Task: estimate the HSE06-D3(BJ) on r2SCAN+rVV10 geometries result for a parallel bilayer of InSe in AbbA AbbA stacking (at -4% biaxial strain, sites lettered from the bottom, anions in capitals) (remark: not checked against measurements; sensitive to the layer spacing, which this method didn't relax).
Answer: total energy relative to the AbbA BccB-stacked bilayer 117.17 meV per unit cell